DFT results

Compound  Case  Functional  Remark  Result
reaction MoF2* + H* → MoF* + HF* on Si-terminated tetragonal MoSi2(112)  -  harmonic transition-state theory on r2SCAN+rVV10//rev-vdW-DF2  the same calculation in rev-vdW-DF2 missed its lab check on barriers; the surface itself rearranges  200 °C forward rate constant per site at unit coverages, log10(k/s⁻¹) 8.5; 300 °C forward rate constant per site at unit coverages, log10(k/s⁻¹) 9.4; 400 °C forward rate constant per site at unit coverages, log10(k/s⁻¹) 10.0; log10 of the reverse reaction rate per site in s⁻¹ at unit coverages and 300 °C 6.4
scission of surface-bound SiH2CH3 into surface-bound CH3 and SiH2 on W(110)  -  harmonic transition-state theory on RPBE//rev-vdW-DF2  -  log10 of the rate constant of the forward reaction in s⁻¹ at 200 °C 0.1; log10 of the rate constant of the forward reaction in s⁻¹ at 300 °C 2.3; log10 of the rate constant of the forward reaction in s⁻¹ at 400 °C 3.9; log10 of the reverse reaction rate per site in s⁻¹ at unit coverages and 300 °C 3.9
reaction Ru(C6H6)(chd)* → Ru(cyclo[CH2CHCHCHCHCH])(C6H6)* + H* on Ru(0001) precovered with 7.5 H per nm²  1.59 nm² cell, chd: 1,3-cyclohexadiene  harmonic transition-state theory on RPBE//rev-vdW-DF2  may be too fast, as any rise to the separated fragments isn't counted; the reactant is unbound in this method, so this means little  log10 of the rate constant of the forward reaction in s⁻¹ at 200 °C 5.1; log10 of the rate constant of the forward reaction in s⁻¹ at 300 °C 6.5; log10 of the rate constant of the forward reaction in s⁻¹ at 400 °C 7.4
the reaction SiH2N(CH3)2* → N(CH3)2* + SiH2* on Ni/Si-terminated NiSi(111)  -  harmonic transition-state theory on r2SCAN+rVV10//rev-vdW-DF2  the same calculation in rev-vdW-DF2 missed its lab check on barriers  log10 of the rate constant of the forward reaction in s⁻¹ at 200 °C 6.4; log10 of the rate constant of the forward reaction in s⁻¹ at 300 °C 7.6; log10 of the rate constant of the forward reaction in s⁻¹ at 400 °C 8.4; log10 of the reverse reaction rate per site in s⁻¹ at unit coverages and 300 °C 6.4
elementary step Ta(NH)F5* → Ta(NH)F4* + F* on the N-terminated (10-11) surface of ε-phase TaN  -  harmonic transition-state theory on RPBE//rev-vdW-DF2  the barrier may be far too high, as the path may not begin at the reactant's lowest pose  log10 of the rate constant of the forward reaction in s⁻¹ at 200 °C 7.3; log10 of the rate constant of the forward reaction in s⁻¹ at 300 °C 8.3; log10 of the rate constant of the forward reaction in s⁻¹ at 400 °C 9.0; log10 of the reverse reaction rate per site in s⁻¹ at unit coverages and 300 °C -5.4
reaction Cu(dmap)2* → Cu(dmap)* + dmap* on Al-terminated θ-CuAl2(001) precovered with 15.9 Al per nm²  1.83 nm² cell, dmap: 1-dimethylamino-2-propoxide  harmonic transition-state theory on r2SCAN+rVV10//rev-vdW-DF2  the same calculation in rev-vdW-DF2 missed its lab check on clean surfaces' barriers; an adsorbed state may be short-lived; the surface itself rearranges; may be too fast, as any rise to the separated fragments isn't counted  log10 of the rate constant of the forward reaction in s⁻¹ at 200 °C 10.9; log10 of the rate constant of the forward reaction in s⁻¹ at 300 °C 10.9; log10 of the rate constant of the forward reaction in s⁻¹ at 400 °C 11.0
C2H4* + O* → CH2CH* + OH* step on the (111) surface of Pt  -  harmonic transition-state theory on optB88-vdW//rev-vdW-DF2  the same calculation in rev-vdW-DF2 missed its lab check on barriers  200 °C forward rate constant per site at unit coverages, log10(k/s⁻¹) -1.2; 300 °C forward rate constant per site at unit coverages, log10(k/s⁻¹) 1.3; 400 °C forward rate constant per site at unit coverages, log10(k/s⁻¹) 3.0; log10 of the reverse reaction rate per site in s⁻¹ at unit coverages and 300 °C 2.4
the reaction CHCCCH2CHCO* → CHCCCH2CHC* + O* on Rh(211)  -  harmonic transition-state theory on RPBE//rev-vdW-DF2  -  log10 of the rate constant of the forward reaction in s⁻¹ at 200 °C -3.9; log10 of the rate constant of the forward reaction in s⁻¹ at 300 °C -1.2; log10 of the rate constant of the forward reaction in s⁻¹ at 400 °C 0.7; log10 of the reverse reaction rate per site in s⁻¹ at unit coverages and 300 °C -3.0
the reaction Ru(EtCp)* + H* → Ru* + EtCpH* on Ru/Si-terminated CsCl-type RuSi(110)  EtCpH: 1-ethylcyclopentadiene  harmonic transition-state theory on r2SCAN+rVV10//rev-vdW-DF2  the same calculation in rev-vdW-DF2 missed its lab check on barriers; the saddle has no imaginary mode on a rigid slab; close to its periodic image, so may depend on the cell's size; the saddle is only one stage's, and another may be higher; the barrier may be too low, as DFT didn't follow the whole path; DFT didn't follow the whole path  200 °C forward rate constant per site at unit coverages, log10(k/s⁻¹) -18.6; 300 °C forward rate constant per site at unit coverages, log10(k/s⁻¹) -13.5; 400 °C forward rate constant per site at unit coverages, log10(k/s⁻¹) -9.8; log10 of the reverse reaction rate per site in s⁻¹ at unit coverages and 300 °C 1.1
SiI2N(CH3)2* → N(CH3)2* + SiI2* on TiSi2(021) (C49, Si-term., a < c < b)  -  harmonic transition-state theory on r2SCAN+rVV10//rev-vdW-DF2  the same calculation in rev-vdW-DF2 missed its lab check on barriers; the saddle has no imaginary mode on a rigid slab; further bonds break past the saddle  log10 of the rate constant of the forward reaction in s⁻¹ at 200 °C 9.0; log10 of the rate constant of the forward reaction in s⁻¹ at 300 °C 9.7; log10 of the rate constant of the forward reaction in s⁻¹ at 400 °C 10.3
the reaction SiCl3I* → SiCl2I* + Cl* on Si-terminated CoSi2(111)  -  harmonic transition-state theory on rev-vdW-DF2  this method missed its lab check on barriers  log10 of the rate constant of the forward reaction in s⁻¹ at 200 °C 2.1; log10 of the rate constant of the forward reaction in s⁻¹ at 300 °C 4.1; log10 of the rate constant of the forward reaction in s⁻¹ at 400 °C 5.5; log10 of the reverse reaction rate per site in s⁻¹ at unit coverages and 300 °C -3.8; log10 of the reactive sticking coefficient at 300 °C -8.8
the reaction RhHCl2* → RhCl2* + H* on Al/Rh-terminated RhAl(110)  -  harmonic transition-state theory on RPBE//rev-vdW-DF2  -  log10 of the rate constant of the forward reaction in s⁻¹ at 200 °C 11.0; log10 of the rate constant of the forward reaction in s⁻¹ at 300 °C 11.4; log10 of the rate constant of the forward reaction in s⁻¹ at 400 °C 11.7; log10 of the reverse reaction rate per site in s⁻¹ at unit coverages and 300 °C 8.2
SiCl4(a) → SiCl3(a) + Cl(a) on the Si-terminated (110) face of Mo5Si3  -  harmonic transition-state theory on r2SCAN+rVV10//rev-vdW-DF2  the same calculation in rev-vdW-DF2 missed its lab check on barriers  log10 of the rate constant of the forward reaction in s⁻¹ at 200 °C 5.3; log10 of the rate constant of the forward reaction in s⁻¹ at 300 °C 6.6; log10 of the rate constant of the forward reaction in s⁻¹ at 400 °C 7.4; log10 of the reverse reaction rate per site in s⁻¹ at unit coverages and 300 °C -6.4; log10 of the reactive sticking coefficient at 300 °C -5.8
IrSi(011) surface step from Ir(CH2CHCH2)3* + H* to Ir(CH2CHCH2)2* + CH3CHCH2* (terminating layer Si, crystal axes b < a < c)  -  harmonic transition-state theory on RPBE//rev-vdW-DF2  DFT didn't follow the whole path  200 °C forward rate constant per site at unit coverages, log10(k/s⁻¹) 2.4; 300 °C forward rate constant per site at unit coverages, log10(k/s⁻¹) 4.4; 400 °C forward rate constant per site at unit coverages, log10(k/s⁻¹) 5.7; log10 of the reverse reaction rate per site in s⁻¹ at unit coverages and 300 °C -5.4
reaction Mo(PhEt)2* → Mo(cyclo[C(CHCH3)CHCHCHCHCH])(PhEt)* + H* on Mo(110) precovered with 4.6 O per nm²  1.75 nm² cell, PhEt: ethylbenzene  harmonic transition-state theory on r2SCAN+rVV10//rev-vdW-DF2  the same calculation in rev-vdW-DF2 missed its lab check on clean surfaces' barriers; may be too fast, as any rise to the separated fragments isn't counted  log10 of the rate constant of the forward reaction in s⁻¹ at 200 °C 11.8; log10 of the rate constant of the forward reaction in s⁻¹ at 300 °C 12.0; log10 of the rate constant of the forward reaction in s⁻¹ at 400 °C 12.2
decomposition CH2* → CH* + H* over Ni-terminated δ-Ni2Si(100), indexed with b < a < c  -  harmonic transition-state theory on optB88-vdW//rev-vdW-DF2  the same calculation in rev-vdW-DF2 missed its lab check on barriers  log10 of the rate constant of the forward reaction in s⁻¹ at 200 °C 4.4; log10 of the rate constant of the forward reaction in s⁻¹ at 300 °C 5.9; log10 of the rate constant of the forward reaction in s⁻¹ at 400 °C 7.0; log10 of the reverse reaction rate per site in s⁻¹ at unit coverages and 300 °C 8.1